With detailed balance with unit sticking on optB88-vdW//rev-vdW-DF2, we obtain for MoCl3 adsorbed on Mo(110) (remark: the same calculation in rev-vdW-DF2 missed its lab check on binding energies; some starts fell apart, so it may be short-lived) a base-10 logarithm of the desorption rate constant in s⁻¹ at 200 °C of -32.3, a base-10 logarithm of the desorption rate constant in s⁻¹ at 300 °C of -23.5 and a base-10 logarithm of the desorption rate constant in s⁻¹ at 400 °C of -17.4.

With PBEsol, we obtain for Sc_Ir in fcc Ir (remark: this method missed its lab check) a V_rel of 2.7 Å³, a formation energy sensitivity to equibiaxial tensile strain in the (111) plane, ∂E_form/∂ε of -97 meV/% and a strain coefficient of the formation energy for uniaxial stress along [100], tension positive of -28 meV/%.

Calculations on the reaction SiCl2(g) → SiCl2* (addition to dangling bonds; the Si atom bridges the two sites) at the two atoms of the upper terrace's last dimer (bare Si and bare Si) on H-covered Si(001)-(2×1) with rebonded SB step edges, apart from the reacting sites (4.73 nm² slab cell) with r2SCAN+rVV10 yield a zero-point vibrational contribution to the energy of reaction, with the separated reactants as the zero of energy and the product as the final state of 0.06 eV.

Calculations on TiF4 on an amorphous SiO2 film surface with [OH] = 4.1 nm⁻² (molecularly adsorbed at 0.69 per nm²) with r2SCAN+rVV10 (remark: one small patch, and a learned potential made the glass; the surface is metastable, as it has a lower form) yield a shortest Ti(adsorbate)-O(surface) bond length of 2.21 Å, a shortest hydrogen bond donated by surface O-H groups, H···F distance of 1.89 Å and a maximum adsorption-induced Ti–F bond length change of 0.119 Å.

Calculations on the second transition structure along the aqueous reaction pathway for F⁻-mediated Ge–O scission in GeO2 modeled as a Ge(OH)3-OGe(OH)3 cluster (3 further explicit waters, etchant at 1 mol/L, associative path; at this point: Ge-O breaks) with ωB97M-V/SMD//B3LYP-D4 yield a Wiberg bond index of the Ge–O bond to the leaving group of 0.10, a q_IAO(central Ge) of 1.80 e and a partial charge on the leaving oxygen from intrinsic atomic orbital analysis of -1.01 e.

Calculations on the reaction N (adatom) + Si (top layer) → N (top layer) + Si (adatom) (an adatom's exchange into the top layer) on clean Si(001)-(2×1) surface, εxx = εyy = −1.5% (2.29 nm² slab cell) with transition-state theory on HSE06-D3(BJ)//r2SCAN+rVV10 (remark: not checked against measurements) yield a log10 k (k in s⁻¹) at 400 °C of 5.4, a log10 k (k in s⁻¹) at 600 °C of 7.2, a log10 k (k in s⁻¹) at 800 °C of 8.3 and a log10 k (k in s⁻¹) at 1000 °C of 9.1.

Calculations on one N2 molecule in sp²-bonded a-BN (at rest in the deepest energy well of a single cell, centered 3.23 Å from the closest atom of the undisturbed matrix, with a closest contact of 3.07 Å between N and B) with r2SCAN+rVV10 (remark: the glass is a bond-switching model; for the intact gas, which may also react with the glass) yield a sum of the net Bader charges of the molecule's atoms of -0.04 e, a molecular bond distance d_mol of 1.113 Å, a max. glass-atom displacement of 0.02 Å and a deformation energy of the glass of 0.00 eV.

Calculations on anatase-phase TiO2 with 2 Y substituted for Ti and 1 O atom removed in a cell of 16 formula units (most stable of the configurations tested, unstressed, P1 space group) with r2SCAN+rVV10 (remark: not checked against measurements; the anatase cell is probably only metastable) yield a proportion of the valence band edge derived from oxygen states of 0.95 and a fraction of Ti character at the bottom of the conduction band of 0.96.

With rev-vdW-DF2, we obtain for cleavage of hydrogen from surface-bound (CH3)3CN, with CH3C(CH2)(CH3)N and H both staying adsorbed, on Al3Ta(110) terminated by aluminum a C-H bond length in the transition state (breaking bond) of 1.55 Å, an abs(ν_imag) at the TS, rigid slab of 1328 1/cm, a net Bader charge of the adsorbate at the transition state of -2.40 e and a ZPVE correction to the forward barrier height of -0.18 eV.

With r2SCAN, we obtain for RbAgF3 (space group I4/mcm) (r2SCAN-relaxed structure) a ρ₀λ product along a (constant mean free path approximation) of 43.1 ×10⁻¹⁶ Ω m², a ρλ along the c axis at constant λ of 22.8 ×10⁻¹⁶ Ω m² and a ρλ product (constant mean free path, from the direction-averaged conductivity) of 33.2 ×10⁻¹⁶ Ω m².

With PBE0-D3(BJ), we obtain for gaseous CH2CHI an electric dipole moment of 1.32 D, a highest occupied molecular orbital energy of -7.10 eV, a computed HOMO-LUMO gap of 6.37 eV, a vibrational zero-point energy of 109.7 kJ/mol and a standard absolute entropy, 298 K of 283 J/(mol K).

Calculations on [Al(NO3)(OH)(H2O)4]+ in aqueous media (octahedral, singlet, ligand bound by 1 O; ligand, in any protonation state: nitrate) with B3LYP-D4/C-PCM with no outer waters yield a length of the O–H bond to the most positive H atom of 0.973 Å, a zero-point vibrational energy (ZPVE) of 345.1 kJ/mol and a co-ordination number of the aluminum centre of 6.

With HSE06, we obtain for Ge_C in 4H-SiC (4H, hexagonal C site, charge state +1, 1 unpaired electron) (remark: rough, as its electronic state depends on the k-points; the force constants are rough; one k-point may split these falsely by several percent) a Ge self-force constant along the softest principal axis of 17.4 eV/Å², an on-site IFC of Ge (intermediate axis) of 23.6 eV/Å² and a maximum principal value of the onsite force-constant tensor Φii of the germanium atom of 26.6 eV/Å².

Calculations on the gas-phase dissociative ionization e⁻ + AlCl(NHMe) → AlCl + NHMe⁺ (rearranged) + 2 e⁻ with ωB97M-V//ωB97X-D3(BJ) (remark: not checked against measurements) yield a thermodynamic energy threshold E_thr at 0 K of 7.91 eV.

With r2SCAN-D4//ωB97X-D3(BJ), we obtain for gaseous AlH2I (name: dihydridoiodoaluminium) (remark: this method's mean absolute error is over its lab check's limit) an IP_vert of 9.63 eV.

Calculations on an O atom (bonded to 3 In and 1 Zn; 2.94 Å from the defect) at interstitial H (charge +1; as a hydroxyl; nearest metals In at 2.4 Å, In at 2.6 Å, In at 2.8 Å, In at 2.9 Å and In at 3.4 Å) in amorphous In-Ga-Zn oxide (In:Ga:Zn = 3:1:2) with HSE06 on r2SCAN geometries (remark: such values missed their lab check; a learned potential made the glass) yield a NQCC C_Q for ¹⁷O of -2.98 MHz.

Calculations on the reaction Ru(CH3)Cp(CO)2(g) + 3 N2H4(g) → Ru(s) + 6 HCN(g) + 2 CO(g) + 7 H2(g) with optB88-vdW//rev-vdW-DF2 (remark: this method missed its lab check, putting depositions too far uphill) yield an electronic reaction energy ΔEr of 7.89 eV, a ΔG at 200 °C with each gas at 1 bar of -1.42 eV, a ΔG at 300 °C with each gas at 1 bar of -2.95 eV and a ΔG at 400 °C with each gas at 1 bar of -4.49 eV.

With r2SCAN+rVV10, we obtain for OH/O-terminated TiN(111), the O filling every site of the would-be next N layer (molecularly adsorbed at 1.08 per nm²) (remark: an idealized termination; a bond of the surface opens) a shortest O(adsorbate)-Ti(surface) bond length of 1.78 Å and a maximum adsorption-induced O–H bond length change of -0.013 Å.

With RPBE at r2SCAN's lattice, we obtain for a nearest-neighbor F_O–H_i pair in m-HfO2 (q = 0, 3-coordinate O site, point group C1) an interatomic distance d_H–Hf from the defect H, averaged over 2 adjacent Hf atoms of 2.018 Å and a length of the defect's F-H bond of 2.119 Å.

Calculations on an O atom (bonded to 2 In and 1 Ga; to 3 In and 1 Ga without the defect; 3.43 Å from the defect) at interstitial H (charge -1; as H on metal; nearest metals In at 1.8 Å, In at 2.0 Å, Ga at 2.4 Å, In at 2.9 Å and In at 3.5 Å) in amorphous In-Ga-O with In:Ga = 3:1 with HSE06 on r2SCAN geometries (remark: such values missed their lab check; a learned potential made the glass; usually not the lowest form at this charge; includes a lasting rearrangement of the glass) yield a NQCC C_Q for ¹⁷O of 3.79 MHz.

Calculations on a near-interface Si dangling-bond defect backed by one N and two C at nitrided SiO2 on 4H-SiC(11-20) (0.6 Å into the 4H-SiC from interface 1, total charge 0, reaction: Si• + H2O → Si-OH + H) with r2SCAN+rVV10 (remark: one path at one site in one model; an end point may not be fully relaxed; more than one step, with one saddle converged; not checked against measurements) yield an energy of the transition state with respect to the neutral dangling bond plus free H2O of 0.64 eV.

Calculations on an excess Ni atom in non-crystalline Al2O3 (q = 0, cell-to-cell mean) with r2SCAN (remark: not checked against measurements; a learned potential made the glass) yield a barrier to diffuse 10 Å from its lowest-energy site of 2.07 eV.

With transition-state theory on rev-vdW-DF2//r2SCAN+rVV10, we obtain for the ligand transfer Cl* + Sn(acac)2 → acac* + SnCl(acac), which hands acac to a top Mg atom (originally bonded to 5 Cl) on MgCl2(10-14) facet (lateral cell area of 1.56 nm²) (remark: r2SCAN+rVV10 missed its lab check on barriers; a lower path may exist; the products lie above the transition state) a log10 of the rate constant (s⁻¹) from the adsorbed state at 150 °C of 4.6, a log10 of the rate constant (s⁻¹) from the adsorbed state at 250 °C of 6.1 and a log10 of the rate constant (s⁻¹) from the adsorbed state at 350 °C of 7.0.

With HSE06, we obtain for Gd,Ta-codoped polar orthorhombic Hf0.5Zr0.5O2 (Pca2₁) with 12.5% Gd and 12.5% Ta on the cation sites (σ = 0, Hf12Zr12Gd4Ta4O64 SQS (one configuration), monodomain, direction 1 = longest axis, direction 3 = +P defined from the fluorite structure) (remark: not checked against measurements) an elastic tensor component C44 of 86 GPa, an elastic tensor component C55 of 69 GPa and an elastic tensor component C66 of 114 GPa.